Calculated properties

formula, symmetry, system, functional, remark, result
an extra Hf atom in amorphous Ta75Si25, -, "relaxed from the largest voids, mean over sites", r2SCAN, not checked against measurements; a learned potential made the glass, solution energy (against bulk Hf) 1.70 eV
"a 3-atom Mo cluster on TiN(111), with a full layer of NH in the places of the next N", -, lowest flat-lying form, r²SCAN+rVV10, an idealized termination, net Hirshfeld spin moment on the cluster 1.5 μB
amorphous Zr2Al2O7, -, "one N2 molecule, at one cell's lowest site, centred 1.86 Å from the nearest atom of the undisturbed glass, closest contact N to O 2.28 Å, at rest", r²SCAN+rVV10, "a learned potential made the glass; for the intact gas, which may also react with the glass", harmonic wavenumber of the guest with the glass held still (highest mode) 2270 cm-1; harmonic wavenumber of the guest with the glass held still (2nd highest mode) 400 cm-1; harmonic wavenumber of the guest with the glass held still (3rd highest mode) 360 cm-1; harmonic wavenumber of the guest with the glass held still (4th highest mode) 260 cm-1; harmonic wavenumber of the guest with the glass held still (5th highest mode) 250 cm-1; harmonic wavenumber of the guest with the glass held still (6th highest mode) 140 cm-1
reaction HI* → H* + I* on Mo(110) precovered with 1.1 PhMe per nm², -, simulation cell of 1.75 nm² in the surface plane, harmonic transition-state theory on r²SCAN+rVV10//rev-vdW-DF2, the same calculation in rev-vdW-DF2 missed its lab check on clean surfaces' barriers, "log10 of the forward rate constant in s⁻¹ (200 °C) 12.8; log10 of the forward rate constant in s⁻¹ (300 °C) 12.9; log10 of the forward rate constant in s⁻¹ (400 °C) 12.9; log10 of the backward rate constant in s⁻¹ (300 °C, per site at unit coverages) -10.9"
"bare CoSi2(111), ending in a Si-Co-Si trilayer", -, "ordered monolayer of the thiol C6H6S (R-SH → RS* + ½ H2, R = phenyl), 2-molecule cell, 4.1 molecules/nm²", rev-vdW-DF2, not checked against measurements, "reaction energy per molecule (from the uncoated surface and the gas, negative if favourable) -1.49 eV; reaction energy per area (from the uncoated surface and the gas, negative if favourable) -6.1 eV/nm²; work function of the uncoated surface 5.30 eV"
F on O's site in amorphous InGaZnO4 (cooled at 3 K/ps), -, mean over sites, r2SCAN, a learned potential made the glass; not checked against measurements; a lower hop is often missed; one hop doesn't show how mobile it is, "lowest single-hop barrier (charge +1, F moves to another place) 1.61 eV"
bare Ir(111), -, "ordered monolayer of the carboxylic acid C9H18O2 (R-COOH → RCOO* + ½ H2, R = octyl), 5.24 molecules per nm², 1 per cell", r²SCAN+rVV10 on rev-vdW-DF2 geometries, not checked against measurements, work function of the uncoated surface 5.64 eV
the aqueous cleavage of the Si-O bond of SiF3-OGa(OH)2(H2O) (a cluster model of a silicate of Ga) by HF2⁻, -, "3 further explicit waters, etchant at 1 mol/L, associative path", PBE0-D3(BJ)/SMD//B3LYP-D4, "this method missed its lab check; in ωB97M-V/SMD it lies below a neighboring minimum, so is no barrier from that side; includes the metal's uptake of water; the metal may hold too few waters; forms with a further bridge, which can be much lower, were left out", "Gibbs energy of the second transition state relative to the separated reactants (2 H transfers, 25 °C) -31.3 kJ/mol; Gibbs energy of the fourth transition state relative to the separated reactants (3 H transfers, 25 °C) -16.8 kJ/mol"
"bare, unpassivated (100) MgO", -, "surface Mg atom (bonded to H and 5 O; level with the adsorbate-free surface's top heavy atom; one of 2 alike) beside intact adsorbed SiH3(NMe2), surface coverage 0.71 nm⁻²", r²SCAN ΔSCF on r²SCAN+rVV10 geometries, "its lab check passed, but had no case like this", core-level Mg 2p3/2 binding-energy shift (relative to the substrate's own line) 0.54 eV; initial-state part of the Mg 2p3/2 shift (relative to the substrate's own line) 0.44 eV; final-state (screening) part of the Mg 2p3/2 shift (relative to the substrate's own line) 0.10 eV
H/Ge(110), -, "reaction GaCl3(g) + H* → GaCl2* + HCl(g) (exchange with a surface group; the two bonds swap partners) at a surface Ge atom, 1.36 nm² slab cell", rev-vdW-DF2//r²SCAN+rVV10, not checked against measurements, "adsorption energy before reaction (negative if bound) -0.65 eV; reaction energy (from the separated reactants to the separated products) -0.01 eV; reaction energy (from the separated reactants to the adsorbed products, before desorption) -0.23 eV; desorption energy of the gaseous product 0.23 eV"
reaction Ni(iPr-amd)2* → Ni(iPr-amd)* + iPr-amd* on Al-terminated NiAl(100), -, "iPr-amd: N,N'-diisopropylacetamidinate", rev-vdW-DF2, "this method missed its lab check; the path may rise further; only an estimate, as no saddle converged", energy of the transition state relative to the gas-phase reactant -0.76 eV
Re, P6₃/mmc, Cd_Re, r2SCAN, not checked against measurements, solution energy (against bulk Cd) 2.00 eV
Hf(NH₃)Cl* → HfCl* + NH₃* on Hf/N-terminated HfN(100), -, -, harmonic transition-state theory on optB88-vdW//rev-vdW-DF2, the same calculation in rev-vdW-DF2 missed its lab check on barriers; the saddle is mainly another motion than the bond's breaking, "log10 of the forward rate constant in s⁻¹ (200 °C) 6.6; log10 of the forward rate constant in s⁻¹ (300 °C) 7.6; log10 of the forward rate constant in s⁻¹ (400 °C) 8.3; log10 of the backward rate constant in s⁻¹ (300 °C, per site at unit coverages) 8.5"
non-crystalline Ta₃N₅, -, "reaction Ta-N + HBr → Ta-Br + H-N of one molecule with one Ta-N bond, single reaction site picked for a low TS: breaking bond 2 Å, first shell of attacked Ta 5 N, first shell of leaving N 3 Ta, angles to the bond at leaving atom 113° and 137°", rev-vdW-DF2 on r²SCAN+rVV10 geometries, the same calculation in r2SCAN+rVV10 missed its lab check on reaction energies; a learned potential made the glass; other bonds change too; the search is unsure in glasses with a metal; the molecule splits at another bond first; the attacked bond doesn't fully break, "reaction energy (from the free gas and the empty glass, negative if favourable) 0.44 eV"
hydroxyl-covered hexagonal La₂O₃(0001) bearing 10.0 OH groups per square nanometer, -, "surface O atom (bonded to 2 H and 2 La; donating an H bond to Cl, donating an H bond to O; 0.2 Å above the adsorbate-free surface's top heavy atom) beside intact adsorbed HfCl4, surface coverage 0.83 nm⁻²", r²SCAN on r²SCAN+rVV10 geometries, "one of several forms of this termination; the surface is metastable, as it has a lower form; a bond of the surface opens; a little less sure, as it converged slowly", "Bader charge of O (with the core hole, counting its charge) -0.86 e"
monoclinic ZrO2, P21/c, "C on O's site next to Ga on Zr's site, charge 0, spin 1/2, on the O site with 3 Zr at a mean 2.09 Å, about C1 symmetry, nucleus: Zr with 7 O at 2.05 to 2.30 Å and 1 C at 2.76 Å, 2.76 Å from the atom with the most spin", PBEsol on HSE06 geometries, this charge is never the stable one, quadrupole coupling eQVzz/h of ⁹¹Zr -27.9 MHz; net spin on the atom (in its Voronoi cell) 0.054 electrons
wurtzite AlN, P6₃mc, "Zr_Al–Ti_Al, charge -1, spin 1/2, about Cs symmetry, nucleus: Al with 4 N at 1.87 to 1.88 Å, 2.83 Å from the atom with the most spin, mean of 2 alike", PBEsol on HSE06 geometries, the ground state is unsure; the isotropic part lacks core polarization, isotropic ²⁷Al hyperfine coupling a 12.8 MHz; axial ²⁷Al hyperfine coupling b (A∥ = a + 2b) 1.32 MHz
a-In–Ga–Zn–O with cation ratio In:Ga:Zn = 2:1:3, -, "O atom (neighbours Zn at 1.94 Å (which has 4 O), In at 2.14 Å (5 O), In at 2.18 Å (6 O), In at 2.32 Å (4 O); 3.45 Å from the defect) at an O vacancy holding one H (charge -1; as H on metal; the missing O was bonded to 2 In and 2 Zn; nearest metals Zn at 1.5 Å, In at 1.7 Å, Zn at 2.1 Å, In at 2.5 Å and In at 3.5 Å)", LAK on r²SCAN geometries, "such values missed their lab check; a learned potential made the glass; it may ionize in a larger cell; metals trap two of the electrons, and in HSE06 such forms are almost never as stable as charge +1; the sign means little, as η is near 1", quadrupole coupling C_Q of ¹⁷O -1.41 MHz; field-gradient asymmetry η 0.96
amorphous In-Ga mixed oxide with a molar In-to-Ga ratio of 1:5, -, "O atom (of a hydroxyl; neighbours Ga at 1.88 Å (which has 5 O), Ga at 1.95 Å (4 O); H at 0.993 Å; 0.99 Å from the defect) at an O vacancy with two H 4.0 and 5.8 Å away (charge +2; as one H on metal and a hydroxyl; the missing O was bonded to 3 Ga; the metals nearest to the vacant site are Ga at 2.1 Å, Ga at 2.2 Å, Ga at 2.6 Å, Ga at 2.8 Å and Ga at 3.0 Å)", LAK ΔSCF on r²SCAN geometries, "a learned potential made the glass; includes a lasting rearrangement of the glass; without the cell's charged background, about 0.2 eV higher per unit of positive charge", core-level O 1s binding-energy shift (relative to its element's mean in the defect-free film) 1.05 eV
reaction Al(C2H5)2(dmap)* → Al(C2H5)2* + dmap* on Al/Cu-terminated η2-CuAl(001) (axes b < c < a), -, dmap: 1-dimethylamino-2-propoxide, rev-vdW-DF2, this method puts whole depositions too far uphill, reaction energy (each species adsorbed separately) 0.33 eV
Si₀.₅Ge₀.₅(001)/SiO₂ heterostructure with the Si₀.₅Ge₀.₅ epitaxially strained to Si, -, O atom (bonded to 2 Si at 1.64 to 1.66 Å with an angle of 161°; 2.6 Å from the defect's centre; 2.9 Å into the amorphous SiO2 from the interface) at an O vacancy (charge 0; 2.2 Å into the amorphous SiO2 from the interface) in a stack, PBEsol ΔSCF on HSE06 geometries, atoms' shifts narrowly missed their lab check; one small model of the interface; the alloy is an ordered stand-in, core-level O 1s binding-energy shift (relative to the same atom without the defect) -0.32 eV; initial-state part of the O 1s shift (relative to the same atom without the defect) -0.02 eV; final-state (screening) part of the O 1s shift (relative to the same atom without the defect) -0.30 eV
the second transition state in the aqueous cleavage of the Si-O bond of Si(CH3)(OH)2-OH (a cluster model of a low-k organosilicate) by acid hydrolysis with H3O⁺, -, "3 further explicit waters, etchant at 1 mol/L, associative path; at this point: Si-O breaks and H transfer", ωB97M-V/SMD//B3LYP-D4, -, Si-O Wiberg bond order (bond to the leaving group) 0.22; intrinsic atomic orbital charge on the central Si 1.82 e; intrinsic atomic orbital charge on the leaving O -0.74 e
theta-Al2O3, C2/m, "Hf on Al's site next to Mg on Al's site, in its lowest form at each charge", r2SCAN, not checked against measurements, relaxation volume (charge 0) 15.6 Å³; slope of the formation energy with tensile biaxial strain in the (001) plane (charge 0) -303 meV/%; slope of the formation energy with tensile strain under uniaxial stress along [100] (charge 0) -75 meV/%
β-Ga2O3, C2/m, "Cr on Ga's site, charge +3, on the Ga site with 4 O at 1.84 to 1.87 Å", r2SCAN, such values missed their lab check, "initial-state O 1s binding-energy shift from the perfect crystal (one atom 1.6 Å from the defect's centre) 3.29 eV; initial-state O 1s binding-energy shift from the perfect crystal (one atom 1.7 Å from the defect's centre, the lower in value of 2 sorts there) 2.76 eV; initial-state O 1s binding-energy shift from the perfect crystal (mean over 2 atoms 1.7 Å from the defect's centre, the higher in value of 2 sorts there) 3.18 eV; initial-state O 1s binding-energy shift from the perfect crystal (mean over 2 atoms 3.3 Å from the defect's centre, the lower in value of 2 sorts there) 0.89 eV; initial-state O 1s binding-energy shift from the perfect crystal (mean over 2 atoms 3.3 Å from the defect's centre, the higher in value of 2 sorts there) 1.05 eV; initial-state O 1s binding-energy shift from the perfect crystal (mean over 4 atoms 3.4 Å from the defect's centre) 1.04 eV"